r2SCAN+rVV10 run on initially clean Mo(100) after adsorption of 20.2 F atoms per nm², reaction HF(g) → F(surface) + 1/2 H2(g), 0.79 nm² slab cell (remark: this method missed its lab check; a rebuilt layer, which a real surface needn't reach; r2SCAN+rVV10's magnetism here may be an artefact) finished: mean energy change of the reaction on going from zero to this coverage = -1.14 eV